Simulation summary

formula	system	method	remark	segregation energy from a substitutional site in bulk WSi2 (negative if bound) (most stable site) [eV]
substitutional Sn on the W sublattice at the (211) twin boundary in C11b WSi2	one impurity atom per 0.85 nm²	RPBE	not checked against measurements	-2.31